Computed values

Calculations on Ir4Ge3B [Pm] (slab: large) with r2SCAN meta-GGA yield a r²SCAN adsorption energy of H2O of -0.56 eV and a r²SCAN adsorption energy of NH3 of -1.25 eV. With r2SCAN meta-GGA, we obtain for a H interstitial (H_i) in Co25Al4 [I-43m] a H–host binding energy for a single guest atom of -0.21 eV, a lattice volume expansion due to a single hydrogen interstitial of 1.8 Å^3, a change in total magnetic moment of the cell on adding one H atom of -0.15 μB and a loss of net moment upon insertion of a single hydrogen atom of 0.15 μB. Calculations on Ta2V3S8 [C2/m] with r2SCAN meta-GGA yield a shear modulus of 50 GPa and a Young's modulus of elasticity of 122 GPa. Calculations on MgPdTeO6 [P321] with r2SCAN meta-GGA yield a bulk modulus B of 175 GPa. With r2SCAN meta-GGA, we obtain for NaLi5Co8Al10 [P4mm] a formation enthalpy of -0.36 eV per atom. Calculations on N on Se's site in BeInAl2AsSe4 [P1] with r2SCAN, against HSE06's band edges yield an acceptor level above the VBM of 0.56 eV and a deepest defect energy level (above the VBM or below the CBM, whichever is closer) of 0.56 eV. With r2SCAN meta-GGA, we obtain for ScTi4N4 [C2/m] a bulk modulus B of 220 GPa. With r2SCAN meta-GGA, we obtain for CaGeSiO5 [C2/c] a bulk modulus B of 157 GPa.